Compound & Symmetry & System & Theory & Result \\
\hline
CaNi2Si & R-3m & - & PET-OMat-S (machine-learned potential) & Hill shear modulus 36.13 GPa; Hill-averaged Young's modulus 94.07 GPa; elastic stiffness c11 198.7 GPa; elastic stiffness c12 79.20 GPa; elastic stiffness c13 31.40 GPa; elastic stiffness c33 96.04 GPa \\
CdZn3S3Te & Cm & -1.5% uniaxial strain along [100] & DFT (r2SCAN) & calculated smallest direct gap 0.795 eV \\
Ba2TiTaO6 & Fm-3m & - & r2SCAN+rVV10 & E_form -3.4 eV per atom \\
Mo2GaC MAX phase & P63/mmc & -1% biaxial strain in the (0001) plane & hybrid DFT (HSE06) & DOS within ~0.2 eV of EF 0.426 states/eV per atom; strain-induced change in total energy 1.752 meV/atom; ⟨σ∥⟩ (tension positive) -2.770 GPa \\